According to PBEsol + a wind-force scattering model, the impurity-diffusion jump of one gallium atom into a neighboring ruthenium vacancy in Ru in P6_3/mmc, No. 194 (2.64 Å jump with fractional vector 0.33, 0.67, 0.5) (remark: the same calculation in r2SCAN missed its lab check; its sign is often wrong in transition metals) has an electron-wind coefficient K, the wind's effective charge times the resistivity (negative if pushed along the electron flow) (current along the jump) of 68 μΩ cm. According to r²SCAN + a wind-force scattering model, the impurity-diffusion jump of one germanium atom into a neighboring aluminum vacancy in Al in Fm-3m, No. 225 (2.83 Å jump with fractional vector 0, 0.5, 0.5) (remark: this method missed its lab check) has an electron-wind coefficient K, the wind's effective charge times the resistivity (negative if pushed along the electron flow) (current along the jump) of -292 μΩ cm. According to r²SCAN + a wind-force scattering model, the impurity-diffusion jump of one silicon atom into a neighboring tungsten vacancy in W in Im-3m, No. 229 (2.74 Å jump with fractional vector 0.5, 0.5, 0.5) (remark: this method missed its lab check; its sign is often wrong in transition metals) has an electron-wind coefficient K, the wind's effective charge times the resistivity (negative if pushed along the electron flow) (current along the jump) of 54 μΩ cm.